## Si(110) surface with all other sites capped by H, band of the wag of SiH2 bonded to Cl and Ge (one mode per cell) at the reacting site after the step SiH2Cl2(g) → SiH2Cl* + Cl* (at two bonded surface atoms (bare Ge and bare Ge)), in-plane cell area of 1.3 nm²
GGA-PBEsol results
remark: the product may have lower forms
harmonic frequency: 749 cm⁻¹